First-principles data

When an O atom (bonded to 3 In and 1 Zn at 1.99 to 2.39 Å) in amorphous In-Ga-Zn-O (In:Ga:Zn = 3:1:2) (defect-free, quenched sample 6) is calculated with LAK on r²SCAN geometries (remark: such values missed their lab check; a learned potential made the glass), the ¹⁷O C_Q is -1.52 MHz.
When an O atom (bonded to 3 In and 1 Zn; 3.67 Å from the defect) at an O vacancy holding one H (charge +1; as H on metal; the missing O was bonded to 2 In and 2 Zn; nearest metals Zn at 2.0 Å, In at 2.1 Å, In at 2.4 Å, Zn at 2.6 Å and Zn at 3.1 Å) in amorphous In-Ga-Zn-O (In:Ga:Zn = 3:1:1) is calculated with DFT-r2SCAN (remark: such values missed their lab check; a learned potential made the glass), the ¹⁷O C_Q is -1.94 MHz and the electric field gradient asymmetry parameter is 0.70.